Simulation summary

bare RuAl(110) surface, surface Ru atom (bonded to 6 Al and 4 Ru, and to F of the adsorbate; level with the adsorbate-free surface's top heavy atom) beside reacted HF (split into F (on Al and Ru) and H (on Ru)), adsorbed at a surface density of 1.00 × 10¹⁴ per cm²; RPBE ΔSCF on r2SCAN+rVV10 geometries (remark: its lab check passed, but had no case like this; its calibration, in a metal, may not carry over; other products may be lower); BE(Ru 3d5/2) relative to the Fermi edge with single-line experimental calibration 278.54 eV